We ran r2SCAN on Nb8AsP7 (Cmm2) (at 12 GPa) (remark: without LO-TO splitting) and found that its top zone-centre optical mode is 433 cm⁻¹.